| formula | case | method | remark | result |
|---|---|---|---|---|
| the reaction MoO2I2* → MoO2I* + I* on Mo(110) precovered with 8.9 C per nm² | 1.12 nm² cell | harmonic transition-state theory on RPBE//rev-vdW-DF2 | the surface itself rearranges; the layer rearranges into a higher form than its reference, and a lower one may exist; the layer has a lower arrangement that the search missed; may include a further rebuilding of the surface; the products may have a lower form, or attract | log10 of the backward rate constant in site⁻¹ s⁻¹ at 300 °C and unit coverages 12.4 |
| amorphous phase of In-Ga-Zn-O with 10:1:1 cation stoichiometry | O atom (neighbours Ga at 1.86 Å (which has 4 O), In at 2.06 Å (5 O), In at 2.17 Å (3 O); 3.22 Å from the defect) at an O vacancy (charge 0; the missing O was bonded to 3 In; nearest metals In at 1.4 Å, In at 2.1 Å, In at 2.2 Å, In at 3.2 Å and In at 3.6 Å) | HSE06 on r2SCAN geometries | such values missed their lab check; a learned potential made the glass | C_Q(¹⁷O) 6.25 MHz; ηQ 0.36 |
| Si(100)-(2×1), with one H on each dimer atom | reaction Si-H* + GaEt3 → Si-GaEt2* + C2H6 (ligand exchange on a hydrogen-ended surface), 1.18 nm² cell | HSE06-D3(BJ)//r2SCAN+rVV10 | not checked against measurements | adsorption energy E_ads of the reactant (negative = exothermic) -0.77 eV; energy of the separated products relative to the separated reactants -1.25 eV; relative energy of the adsorbed product state before desorption (separated reactants = 0) -1.48 eV; gaseous product desorption energy 0.23 eV |
| gaseous SiF(OMe) | name: fluoro(methoxo)silicon | CCSD(T)//ωB97X-D3(BJ) | not checked against measurements | vertical IE 10.20 eV; adiabatic ionisation potential (AIP) 9.54 eV |
| gallium(III) nitride | strontium-on-gallium substitution, net spin 2 μB at charge +1 and 1 μB at charge 0 | HSE06 | - | configuration-coordinate difference ΔQ between the q = +1 and q = 0 equilibrium geometries 2.26 amu^½ Å; peak atomic displacement for the +1/0 charge-state pair 0.16 angstrom |
| monoclinic zirconium oxide | molybdenum-on-zirconium substitution, net spin 2 μB at charge 0 and 3 μB at charge -1 | DD-r2SCAN | the host also self-traps holes; such barriers missed their lab check, and real ones can be far lower | Marcus barrier for hole capture in charge state -1 1.42 eV |
| Pca2_1 Hf0.5Zr0.5O2 (110) slab in vacuum (8 cation layers) | polar axis c, Hf and Zr in alternate planes, with 1 HF taken up on each face per 37 Å² cell | one-shot HSE06 on r2SCAN+rVV10 orbitals and geometries | not checked against measurements; sensitive to the arrangement of H; the k-mesh can miss a band edge | electron affinity from the bulk CBM, averaged over both surfaces 2.52 eV |
| clean ruthenium (0001) surface | reaction Ru(EtCp)2 → C14H17Ru* + H* (by C-H scission; Ru(EtCp)2 = bis(ethylcyclopentadienyl)ruthenium) at a full inhibitor layer of benzenethiol (bound by PhSH → C6H5* + S* + ½ H2; 1.9 per nm²), 1.57 nm² cell, gas at 10 Pa | transition-state theory on r2SCAN+rVV10 | not checked against measurements; an unconfirmed saddle; the inhibitors move aside, over an unknown barrier; with estimated vibrations | Arrhenius activation energy of the reaction from the adsorbed state at 250 °C 3.11 eV; log10 A (s⁻¹), reaction from the adsorbed state, 250 °C 12.8; log10 of the first-order rate constant for reaction of the adsorbed species, in s⁻¹, at 250 °C -17.2; log10 of the back-reaction rate constant in s⁻¹ at 250 °C -3.1; log10 of the reaction probability per impingement at T = 250 °C -27.7 |
| wz-CoO(0001) with 5.7 bridging OH nm⁻², as a model of the native oxide on cobalt | reaction O-H* + HfCp(OMe)3 → O-Hf(C5H5)(OMe)2* + MeOH (HfCp(OMe)3 = (cyclopentadienyl)trimethoxohafnium), 1.40 nm² cell, gas at 10 Pa | transition-state theory on r2SCAN+rVV10 | this method missed its lab check on sticking probabilities; includes a rearrangement of the surface | log10 of the site-normalized net reaction rate in s⁻¹ at 150 °C, with competing channels neglected 4.1; log10 of the site-normalized net reaction rate in s⁻¹ at 250 °C, with competing channels neglected 4.1; log10 of the site-normalized net reaction rate in s⁻¹ at 350 °C, with competing channels neglected 4.1; log10 of the site-normalized net reaction rate in s⁻¹ at 450 °C, with competing channels neglected 4.0 |
| InGaZnO4 in the amorphous phase | Zn atom (neighbours O at 1.89, 1.99, 2.01 and 2.02 Å; nearest metal Zn at 2.86 Å; 6.54 Å from the defect) at an O vacancy holding one H (charge 0; as H on metal; the missing O was bonded to 2 In and 1 Ga; nearest metals Ga at 2.1 Å, Ga at 2.3 Å, In at 2.5 Å, In at 2.7 Å and In at 3.4 Å) | r2SCAN | a learned potential made the glass; it may ionize in a larger cell; this form is never the stable one in HSE06 | s-projected atomic spin population (PAW sphere) 0.007 electrons; p-projected spin density integrated over the atomic PAW sphere 0.004 electrons; d contribution to the atomic spin moment inside the PAW sphere 0.000 electrons |
| Sn-doped m-ZrO2 (P21/c), 25 cat% Sn | stress-free, one quasi-random Zr24Sn8O64 cell | r2SCAN+rVV10 | - | effective CN of Sn 6.0; mean bond length of tin atoms 2.080 angstrom; effective CN of Zr 6.4; mean bond length of zirconium atoms 2.130 angstrom; effective CN of O 3.2; mean bond length of oxygen atoms 2.121 angstrom |
| a-HfO2 with an OH site density of 6.7 sites/nm² | reaction O-H* + Hf(NMe2)4 → O-Hf(NMe2)3* + HNMe2 (Hf(NMe2)4 = tetrakis(dimethylamido)hafnium) at a full inhibitor layer of aniline (bound by aniline + OH* → C6H6N* + H2O; 4.2 per nm²), less one molecule per cell,, 1.19 nm² cell, gas at 10 Pa | transition-state theory on rev-vdW-DF2//r2SCAN+rVV10 | not checked against measurements; a surface atom is drawn up, over an unknown barrier; an unconfirmed saddle; one patch of a glass that a learned potential made; with estimated vibrations | Arrhenius activation energy of the reaction from the adsorbed state at 250 °C 1.13 eV; log10 of the first-order rate constant for reaction of the adsorbed species, in s⁻¹, at 250 °C -1.6; log10 of the back-reaction rate constant in s⁻¹ at 250 °C 7.0; log10 of the reaction probability per impingement at T = 250 °C -14.6 |